Calculated properties

r²SCAN+rVV10 gives an orthorhombic CaY4Hg2Te2(100) slab (Cmce, No. 64) a VBM depth below vacuum of 3.63 eV.
r²SCAN+rVV10 predicts that the (100) face of tetragonal S12A7 (Sr12Al14O33) (I-4, No. 82) has a VBM depth below vacuum of 4.91 eV.
r2SCAN meta-GGA predicts that a monoclinic In2V2O7(010) slab (C2/m, No. 12) has a VBM depth below vacuum of 5.15 eV.
r²SCAN+U gives a monoclinic Mg3VO4(121) slab (P2/c, No. 13) a VBM depth below vacuum of 2.50 eV.
r2SCAN meta-GGA gives a tetragonal SrHgBr4(110) slab (I41/a, No. 88) a VBM depth below vacuum of 6.78 eV.
r2SCAN meta-GGA predicts that the (111) surface of YV3O9 (P21/m) has a VBM depth below vacuum of 8.12 eV.
r2SCAN meta-GGA gives a triclinic Mn3Fe3(PO4)4(02-1) slab (P-1, No. 2) a VBM depth below vacuum of 4.22 eV.
r²SCAN+rVV10 predicts that the (001) face of monoclinic Ba5Nb2O9(O2) (C2/c, No. 15) has a VBM depth below vacuum of 2.85 eV.
r²SCAN+rVV10 gives an orthorhombic palladium disulfide(001) slab a VBM depth below vacuum of 5.07 eV.
r2SCAN meta-GGA gives the (001) surface of Sr2ZrO4 (P42/ncm) a VBM depth below vacuum of 4.37 eV.
r²SCAN+U gives a monoclinic manganese metagermanate(110) slab a VBM depth below vacuum of 5.94 eV.
r2SCAN meta-GGA predicts that an orthorhombic K2LiInAs2(010) slab (Cmce, No. 64) has a VBM depth below vacuum of 2.02 eV.
r2SCAN meta-GGA predicts that an orthorhombic Y3AlO6(011) slab (Pnnm, No. 58) has a VBM depth below vacuum of 5.65 eV.
r2SCAN meta-GGA gives a monoclinic Hg3SeS2(010) slab (Cc, No. 9) a VBM depth below vacuum of 5.65 eV.
r2SCAN meta-GGA gives the (100) surface of CaBi2Se4 (Pnma) a VBM depth below vacuum of 5.24 eV.
r2SCAN meta-GGA predicts that the (01-12) face of rhombohedral yttrium indium oxide (YInO3) (R-3, No. 148) has a VBM depth below vacuum of 5.28 eV.
r2SCAN meta-GGA predicts that the (011) surface of Na5YO4 (Immm) has a VBM depth below vacuum of 2.18 eV.
r²SCAN+rVV10 gives a tetragonal Bi2OS2(001) slab (P4/nmm, No. 129) a VBM depth below vacuum of 5.13 eV.
r2SCAN meta-GGA gives the (31-1) surface of Hf2TiO6 (P21/c) a VBM depth below vacuum of 7.06 eV.
r2SCAN meta-GGA gives a monoclinic RaZr2O5(001) slab (C2/m, No. 12) a VBM depth below vacuum of 4.13 eV.
r2SCAN meta-GGA predicts that a tetragonal LiZn2GaS4(102) slab (I-42m, No. 121) has a VBM depth below vacuum of 6.21 eV.
r2SCAN meta-GGA predicts that an orthorhombic CaZn2O3(010) slab (Immm, No. 71) has a VBM depth below vacuum of 5.01 eV.
r2SCAN meta-GGA gives an orthorhombic Rb2PtO2(011) slab (Immm, No. 71) a VBM depth below vacuum of 1.14 eV.
r2SCAN meta-GGA gives an orthorhombic CaAgSb(210) slab (Pnma, No. 62) a VBM depth below vacuum of 4.22 eV.